BaLi₂O₂ (I4₁/amd, No. 141)
functional: rigid-ion Morse (force field)
Hill shear modulus: 19.65 GPa
aggregate Young's modulus Y (VRH): 52.00 GPa
C11: 88.69 GPa
C12: 7.18 GPa
C13: 35.03 GPa
C33: 134.0 GPa

FePdNi₂ (P4/mmm, No. 123)
functional: RPA@PBEsol
remark: doubtful: it includes the strain energy of another functional's geometry
formation energy: -0.12 eV per atom

V₂MnAl (P4₂/mmc, No. 131)
functional: SCAN
calculated energy band gap: 0.00 eV

PbAt₂, sheet, two monolayers in the same orientation, astatine above lead
functional: HSE06
IP: 6.24 eV

Co₂Ni₂In₂BiSb (Pm, No. 6), superlattice period 1 + 1
functional: vdW-DF-C09
formation energy: 0.10 eV per atom

SrNiPdGaSi (Pma2, No. 28), superlattice period 2 + 2
functional: r2SCAN
average nearest-neighbor distance around Ni (CN = 4): 2.389 Å

ZrNbC (P3m1, No. 156), superlattice period 1 + 1
functional: PBEsol+SOC
density of electronic states g(E) within roughly 0.4 eV on either side of the Fermi level: 0.811 states/eV per atom

GeSe₂ (I-42d, No. 122)
functional: DD-PBE0
strong optical absorption onset E_onset at 10 μm⁻¹: 2.925 eV
optical reflectivity at a wavelength of 589 nm: 23.60 %
index of refraction n for 589 nm light: 2.889
k at 589 nm: 0.000
index of refraction n for 193 nm light: 1.840
k at 193 nm: 1.873
lab value: GeSe2 (phase not stated): refractive index 2.65 (at 589 nm, least principal value)

MgZrCo₂Ni₂ (Imm2, No. 44), superlattice period 1 + 1
functional: r2SCAN
remark: doubtful
polycrystalline shear wave velocity: 2.777 km s⁻¹
Θ_D (elastic): 391.5 K

PdPtB (P2/m, No. 10), superlattice period 2 + 2
functional: MACE-MPA-0 (machine-learned potential)
remark: doubtful: it relaxed to a cell whose proportions differ from the given one's by over 8%
Hill shear modulus: 36.83 GPa
aggregate Young's modulus Y (VRH): 104.1 GPa
ν_H: 0.413
polycrystalline P-wave velocity: 4.374 km s⁻¹
polycrystalline shear wave velocity: 1.682 km s⁻¹
Θ_D (elastic): 239.8 K

HgGeSe (Pmmn)
functional: r2SCAN
remark: doubtful: it relaxed to a cell whose proportions differ from the given one's by over 8%
electron band mass: 0.27 m_e

ordered TaTeSe₁.₅S₁.₅ (Pm, No. 6), superlattice period 1 + 1
functional: WC
density of electronic states g(E) within roughly 0.4 eV on either side of the Fermi level: 0.311 states/eV per atom